Computed values

crystal & system & theory & remark & Mo 3d5/2 core-electron binding energy (CEBE) from E$_{F}$ on a scale anchored to one measured line [eV] & ΔE$_{B}$(Mo 3d5/2) relative to the substrate line [eV] & initial-state contribution to the Mo 3d5/2 core-level shift relative to the substrate peak [eV] & final-state contribution to the Mo 3d5/2 core-level shift relative to the substrate peak [eV] \\
\hline
pristine Mo(110) & surface Mo atom (bonded to 10 Mo, and to S of the adsorbate; level with the adsorbate-free surface's top heavy atom; one of 2 alike) beside reacted BuSH (split into C4H9S (on Mo) and H (on Mo)), coverage 0.89 per nm² & r²SCAN ΔSCF on r²SCAN+rVV10 geometries & its lab check passed, but had no case like this; other products may be lower & 227.72 & -0.18 & -0.06 & -0.12 \\